Simulation summary

Compound; System; Method; Remark; ⁷¹Ga QCC (C_Q) [MHz]; Asymmetry parameter η of the electric field gradient tensor
low-density a-InGaZnO4 model with ρ = 4.75 g·cm⁻³; "Ga atom (neighbours O at 1.82, 1.82, 1.85 and 1.90 Å; nearest metal Zn at 3.25 Å; 3.27 Å from the defect) at interstitial H (charge +1; as a hydroxyl; nearest metals Ga at 2.5 Å, Ga at 2.7 Å, In at 2.8 Å, Ga at 3.3 Å and Ga at 3.9 Å)"; LAK on r²SCAN geometries; "such values missed their lab check; a learned potential made the glass; includes a lasting rearrangement of the glass"; 13.2; 0.65